cobalt zirconium hexafluoride (R-3m); r²SCAN+U; heat of formation -3.40 eV/atom